When HfZrSnSe5Te [Cm] is calculated with rVV10, the V/N is 27.8 A^3/atom.
When Hf1 Mg2 O1 S3 [No. 8] is calculated with HSE12s, the V/N is 21.1 A^3/atom.
We ran HSE06 on Fe2 I1 K1 O6 [No. 146] and found that its V/N is 13.3 A^3/atom.
When Cu1 Pd1 V3 [No. 42] is calculated with r2SCAN, the V/N is 13.2 A^3/atom.
When Si1 Ta1 Zr1 [No. 129] is calculated with optB88-vdW, the V/N is 18.3 A^3/atom.
When Hf1 Mo1 Ni1 Ti1 [No. 99] is calculated with HSE06, the V/N is 15.9 A^3/atom.
When Ir2 Mg3 Pd1 [No. 65] is calculated with MS0, the V/N is 14.8 A^3/atom.
When ordered Mg₀.₇₅Zn₀.₂₅Se [No. 38] is calculated with PET-OMat-S (machine-learned potential), the V/N is 26.1 A^3/atom.